First-principles data

Q: What does RPBE on rescaled PBEsol geometries give for the H adatom on the (111) surface of cobalt in Fm-3m, No. 225 (unreconstructed vicinal (332), B steps (close-packed, triangular microfacet), 11.3 Å terraces, H in the hcp hollow at the step, one per 7.3 Å of step, bonded to 2 terrace and 1 step-edge Co) (remark: not checked against measurements)?
A: The energy relative to its best terrace site is 0.07 eV.

Task: estimate the RPBE on rescaled PBEsol geometries result for the H adatom on the (111) surface of iridium in Fm-3m, No. 225 (unreconstructed vicinal (332), close-packed B-type steps (triangular microfacet), terrace width 12.5 Å, one H per 8.1 Å of step length, H at a step site bound to 1 step-edge Ir) (remark: not checked against measurements; a single point with large forces left, so relaxing it would change the energy).
Answer: energy relative to its best terrace site -0.04 eV